compound  space group  case  theory  remark  result
monoclinic ZrO2  P21/c  Nb on Zr's site next to Si on Zr's site, charge -1, spin 1, about C1 symmetry, nucleus: Nb with 7 O at 2.15 to 2.30 Å, part of the defect and with the most spin  DD-PBE0 on HSE06 geometries  not checked against measurements  ⁹³Nb quadrupole coupling constant e²Qq/h -28.7 MHz
SiH2I2 on NiSi(111), Ni/Si-terminated, precovered with EtCp at 1.9 nm⁻²  -  surface cell area 1.54 nm²  optB88-vdW//rev-vdW-DF2  the same calculation in rev-vdW-DF2 missed its lab check on clean surfaces  adsorption energy (negative values indicate binding) -0.93 eV
amorphous In-Ga-Zn oxide (In:Ga:Zn = 3:1:1)  -  O atom (bonded to 2 In and 2 Zn; 2.22 Å from the defect) at interstitial H (charge -1; as H on metal; nearest metals Zn at 1.7 Å, In at 1.8 Å, Zn at 2.8 Å, Ga at 3.1 Å and In at 3.2 Å)  DFT-r2SCAN  not checked against measurements; a learned potential made the glass; usually not the lowest form at this charge; without the cell's charged background, about 0.2 eV higher per unit of positive charge; with the core hole its sign may differ  initial-state O 1s core-level shift (CLS) from the mean O binding energy in the defect-free film -0.29 eV; initial-state oxygen 1s core-electron binding energy minus that of the same atom without the defect -0.02 eV
Ta  Im-3m  Y_{Ta}  RPBE on r2SCAN geometries  not checked against measurements; may not be converged with the cell's size  solution energy of Y relative to bulk Y 1.95 eV
AlN(10-10), with one NH2 on each top Al and one H on each top N  -  band of the N-C stretch of CH3 bonded to N (mixed with the N-C stretch of CH2 bonded to C and N; C-C stretch of CH3 bonded to C; the highest in wavenumber of 3 such; one mode per cell) at the reacting site after the step N-H* + Hf(NEtMe)4 → N-Hf(NEtMe)3* + HNEtMe, 0.9 nm² cell  DFT-PBEsol  the product may have lower forms  bond length averaged over the stretching bonds 1.448 Å
3C-SiC  F-43m  Pt_{Si}, total magnetization (μB): 0 for q = +2, 1 for q = +1  HISS  the same atoms are lower as another defect  configuration coordinate displacement ΔQ for the +2/+1 transition 0.87 amu^½ Å; largest single-atom relaxation between charge states +2 and +1 0.08 Å
a-SiO2 slab carrying 1.4 free OH per nm² of surface  -  etch step (*O)2SiF2 + HF(g) + HF(g) → (*O)SiF3 + *OH + HF(g) (HF breaking the Si-O back bond, with a second HF as the proton's relay; once the site has reacted with 1 HF), Si center, neighbors before reaction F (1.58 Å), F (1.58 Å), O (1.59 Å) and O (1.61 Å), scission of the 1.59 Å bond, 1.45 nm² cell  HSE06-D3(BJ)//r2SCAN+rVV10 with a ωB97M-V cluster correction  not checked against measurements; one patch of a glass that a learned potential made; one site of one small amorphous model; the surface is metastable, as it has a lower form  pre-reaction coadsorption energy of the two molecules (negative values indicate binding) -0.93 eV
Re  P63/mmc  free-standing 0.65 nm diameter [0001] nanowire, 10 atoms per repeat, 300 K, current along the wire  PBEsol + non-self-consistent spin-orbit coupling on rescaled r2SCAN geometries  not checked against measurements  ballistic conductance at -0.2 eV relative to the Fermi level 4.37 G₀; ballistic conductance at -0.1 eV relative to the Fermi level 5.74 G₀; ballistic conductance at +0.1 eV relative to the Fermi level 6.10 G₀; ballistic conductance at +0.2 eV relative to the Fermi level 5.93 G₀
reaction of VCl4 with SiH4 to form V(SiH3)Cl3 and HCl in the gas phase  -  -  transition-state theory with Eckart tunneling on PBE0-D3(BJ)//ωB97X-D3(BJ)  not checked against measurements  log10(k_∞/cm³ molecule⁻¹ s⁻¹) at 100 °C -32.1; log10(k_∞/cm³ molecule⁻¹ s⁻¹) at 200 °C -27.9; log10(k_∞/cm³ molecule⁻¹ s⁻¹) at 300 °C -25.1; log10(k_∞/cm³ molecule⁻¹ s⁻¹) at 400 °C -23.1
OH/H-terminated Ge(100)-(2×1) (one of each per dimer, all OH on the same side of the dimer row)  -  gain peak (mostly the antisymmetric C-H stretch of CH3 bonded to Si) in the infrared difference spectrum (after less before, reacting groups only, field normal to the surface, 20 cm-1 line width) of the step O-H* + SiMe3(NMe2) → O-SiMe3* + HNMe2, cell area 1.3 nm²  r2SCAN+rVV10  not checked against measurements; the product may have lower forms  IR band strength gained per cell, quoted for a single line with the same peak height 17 km/mol
the aqueous equilibrium [Hf(OH)4(H2O)2] + C3H7NO3 ⇌ [Hf(C3H6NO3)(OH)3(H2O)] + 2 H2O  -  ligand, in any protonation state: L-serinate  r2SCAN-D4/SMD//B3LYP-D4 with 12 explicit outer waters  not checked against measurements, and ωB97M-V/SMD's mean absolute error on binding constants is 2.5 log units  log K at 25 °C 4.5
Co(0001) (clean surface)  -  ordered monolayer of the alcohol C12H26O (R-OH → RO* + ½ H2, R = dodecyl), coverage 5.44 molecules nm⁻², 2 per surface cell  BEEF-vdW on rev-vdW-DF2 geometries  not checked against measurements; uncertain by about 0.2 μB  change in spin moment of the ferromagnetic slab upon adsorption 0.1 μB per molecule
gas-phase abstraction Pt(CH3)2(cod) + NH2 → Pt(cyclo[CH2CH2CHCHCH2CHCHCH])(CH3)2 + NH3  -  cod: 1,5-cyclooctadiene  transition-state theory with Eckart tunneling on ωB97M-V//ωB97X-D3(BJ)  not checked against measurements  log10(k_∞/cm³ molecule⁻¹ s⁻¹) at 100 °C -15.2; log10(k_∞/cm³ molecule⁻¹ s⁻¹) at 200 °C -14.8; log10(k_∞/cm³ molecule⁻¹ s⁻¹) at 300 °C -14.5; log10(k_∞/cm³ molecule⁻¹ s⁻¹) at 400 °C -14.2
amorphous In-Ga-Zn oxide (In:Ga:Zn = 1:2:1)  -  O atom (bonded to 2 Ga and 1 Zn at 1.85 to 1.89 Å), defect-free, quenched sample 7  HSE06 on r2SCAN geometries  such values missed their lab check; a learned potential made the glass  ¹⁷O QCC (C_Q) 5.29 MHz
[V(NH3)(OH)(H2O)4]²⁺(aq)  -  octahedral coordination, spin triplet  B3LYP-D4/C-PCM with no outer waters  -  highest harmonic vibrational frequency 3815 1/cm
β-Si3N4  -  Pd_{Si}, charge -3, spin 1/2, about C1 symmetry, nucleus: N with 3 Si at 1.72 to 1.80 Å, 3.03 Å from the atom with the most spin  DD-PBE0 on HSE06 geometries  -  isotropic hyperfine parameter A_iso of ¹⁴N 4.42 MHz; ¹⁴N dipolar HFCC A_dip (A∥ = A_iso + 2A_dip) 0.47 MHz; ¹⁴N quadrupole coupling constant e²qQ/h -2.23 MHz; Voronoi spin population of the atom 0.009 electrons
bixbyite-phase In2O3(111) after hydroxylation, with 3.4 OH/nm² in bridging positions  -  Br atom (bonded to In of the surface; accepting an H bond from O) of reacted HBr (split into Br (on In) and H (on O)), adsorbed at a surface density of 0.56 × 10¹⁴ per cm²  HSE06 ΔSCF on r2SCAN+rVV10 geometries  not checked against measurements; other products may be lower  Br 3d5/2 XPS chemical shift referenced to the Br atom bonded to H in the free HBr molecule -4.36 eV
an N vacancy near the interface of Al2SiO5 on GaN(0001)  -  0.8 Å into the GaN from interface 2, the N face, (000-1), of GaN against Al2SiO5  DFT-r2SCAN  one site in one model; one charge is only metastable; the same calculation in HSE06 missed its lab check  ε(-1/-2) − E_VBM, GaN 3.49 eV
W(001)/orthorhombic Hf0.5Zr0.5O2/W(001) stack with 6.0 extra O atoms per nm²  -  O atom (bonded to 2 W at 2.19 to 2.20 Å and 2 Hf at 2.23 to 2.25 Å; 2.6 Å from the defect's centre; 1.6 Å into the orthorhombic Hf0.5Zr0.5O2 from the electrode's outer plane that the polarization points away from) at an O vacancy (1.4 Å outside the electrode's outer plane that the polarization points away from) in a stack  PBEsol ΔSCF on r2SCAN geometries  atoms' shifts narrowly missed their lab check; one small model of the interface; the stack has a lower, rebuilt form; atoms move off their sites; the defect has rebonded away from its first site; the oxide's binding energies are probably too high  O 1s XPS peak position in binding energy (E_F = 0, calibrated to one measured peak) 530.66 eV
gas-phase protolysis Ir(acac)(cod) + CH3CH(CH3)OH → Ir(CH3CH(CH3)O)(cod) + Hacac  -  Hacac: acetylacetone (enol), acac: acetylacetonate, cod: 1,5-cyclooctadiene  PW6B95-D3(BJ)//ωB97X-D3(BJ)  the same calculation in ωB97M-V missed its lab check on transition metals' reaction enthalpies  enthalpy of reaction at 298 K 132.4 kJ/mol
cubic BAs  F-43m  Bi_{B}, total magnetization (μB): 1 for q = +1, 0 for q = 0  DD-r2SCAN  such values missed their lab check  photoluminescence linewidth at 0 K for recombination of a conduction-band electron with the defect in charge state +1 0.03 eV; emission FWHM at 0 K for hole capture in charge state 0 0.12 eV
HBr-covered Si(100), 6.8 molecules/nm² adsorbed on the clean p(2×2) buckled-dimer reconstruction  -  removal of one surface atom as SiBr2(g), 1.18 nm² surface cell  RPBE//r2SCAN+rVV10  not checked against measurements; a rebuilt layer, which a real surface needn't reach; an upper bound  minimum removal energy over the sites sampled, any ligands coming from the surface 0.76 eV
the reactant complex of the gas-phase protolysis PtF6 + (CH3)3CNH2 → Pt((CH3)3CNH)F5 + HF  -  triplet  ωB97X-D3(BJ)  -  distance between the Pt and F atoms whose bond is broken in the reaction 1.97 Å; Pt-F Mayer bond order (bond broken by the reaction) 0.56; distance between the H and N atoms whose bond is broken in the reaction 1.06 Å; H-N Mayer bond order (bond broken by the reaction) 0.85; Pt-N bond distance (bond that forms during the reaction) 3.30 Å; Mayer bond order of the new Pt–N bond made by the reaction 0.02
SiO2/Si0.75Ge0.25(110) strained to Si  -  O atom (bonded to 2 Si at 1.62 to 1.65 Å with an angle of 146°; 3.3 Å from the defect's centre; 0.7 Å into the amorphous SiO2 from the interface) at a Si dangling bond (backed by two Si and one Ge) with added F (charge 0; 0.3 Å into the Si0.75Ge0.25 from the interface) in a stack  HSE06 ΔSCF  atoms' shifts narrowly missed their lab check; one small model of the interface  ΔBE (O 1s, same atom, with defect minus without) -0.08 eV
amorphous Ga-Zn oxide (Ga:Zn = 5:1)  -  O atom (bonded to 3 Ga; 3.81 Å from the defect) at an O vacancy holding one H (charge -1; as H on metal; the missing O was bonded to 3 Ga; nearest metals Ga at 1.6 Å, Ga at 2.1 Å, Ga at 2.2 Å, Zn at 3.2 Å and Ga at 3.6 Å)  DFT-r2SCAN  such values missed their lab check; a learned potential made the glass; metals trap two of the electrons  ¹⁷O QCC (C_Q) 5.85 MHz; electric-field-gradient (EFG) asymmetry η 0.41
gas-phase dissociative electron attachment e⁻ + V(NtBu)I3 → VI3 + NtBu⁻  -  -  ωB97M-V//ωB97X-D3(BJ)  not checked against measurements; the double hybrid and the other functionals disagree  thermochemical threshold at 0 K 3.35 eV
a-InGaZnO (In:Ga:Zn = 10:1:1)  -  O atom (bonded to 2 In and 1 Ga; to 3 In and 1 Ga without the defect; 2.56 Å from the defect) at an O vacancy holding one H (charge +1; as H on metal; the missing O was bonded to 4 In; nearest metals In at 2.0 Å, In at 2.5 Å, In at 2.6 Å, In at 3.4 Å and In at 4.2 Å)  DFT-r2SCAN  not checked against measurements; a learned potential made the glass; without the cell's charged background, about 0.2 eV higher per unit of positive charge; with the core hole its sign may differ  initial-state O 1s core-level shift (CLS) from the mean O binding energy in the defect-free film -0.25 eV; initial-state oxygen 1s core-electron binding energy minus that of the same atom without the defect -0.20 eV
dissociation of adsorbed SiH2I2 into adsorbed SiH2I and adsorbed I on the Si-terminated (111) surface of NiSi2 precovered with 6.1 I per nm²  -  surface cell area 1.15 nm²  r2SCAN+rVV10//rev-vdW-DF2  the same calculation in rev-vdW-DF2 missed its lab check on clean surfaces' barriers; it binds differently on the clean surface  transition-state energy relative to that on the clean surface, both referenced to the gas phase 0.36 eV
a-InGaZnO (In:Ga:Zn = 1:4:1)  -  Zn atom (neighbours O at 1.92, 1.98 and 2.03 Å; nearest metal Ga at 2.62 Å; 2.28 Å from the defect) at an O vacancy holding one H (charge 0; as H on metal; the missing O was bonded to 1 In, 1 Ga and 1 Zn; nearest metals Zn at 2.3 Å, Ga at 2.4 Å, In at 2.6 Å, Ga at 2.9 Å and Zn at 3.1 Å)  LAK on r2SCAN geometries  not checked against measurements; a learned potential made the glass; the isotropic part lacks core polarization; this form is never the stable one in HSE06  Fermi contact term a_iso for ⁶⁷Zn 198 MHz; ⁶⁷Zn hyperfine principal value (smallest in magnitude) 187 MHz; intermediate-magnitude principal component of the zinc-67 hyperfine interaction 190 MHz; largest-magnitude principal value of the ⁶⁷Zn hyperfine tensor 218 MHz
Sr single atom + V_S(top) + V_S(bottom), same column, in free-standing 1H-NbS2 monolayer  -  at the top of the penetration barrier  rev-vdW-DF2  -  E_def of the sheet 2.92 eV
one N atom on free-standing graphene with a divacancy whose 4 rim atoms each carry one H  -  in the landing configuration  r2SCAN+rVV10  an electronic state is unsure  perpendicular distance to the sheet mid-plane 0.61 Å; N Bader charge -0.79 e; local magnetic moment of N (PAW sphere) 0.66 μB; distance d(N–C) from the guest N to the sheet's closest C 1.47 Å; maximum atomic displacement Δr_max within the membrane 1.49 Å; total spin moment M_s 1 μB
C on O's site near the interface of amorphous Al2O3 on β-Ga2O3(-201)  -  3.4 Å into the β-Ga2O3 from interface 1  DFT-r2SCAN  one site in one model; one charge is only metastable; the same calculation in HSE06 missed its lab check  E(-1/-2) − E_V(β-Ga2O3) 3.17 eV